Calculated properties

DFT (PBE) predicts that a neutral antimony-on-arsenic antisite defect in In5As4Sb in I-4, no. 82 (30 atoms per supercell) has a calculated E_LUMO − E_HOMO of 0.000 eV.

DFT (PBEsol) predicts that TiSi in Cmmm, no. 65 has an a-axis lattice constant of 3.631 Å, a cell length b of 4.101 Å, a c of 3.787 Å, a density ρ of 4.474 g/cc, an average nearest-neighbor distance of 2.623 Å and a minimum interatomic distance of 2.623 Å. When TiSi (orthorhombic, Pnma) is measured, the density is 4.32 g/cm³ (theoretical density).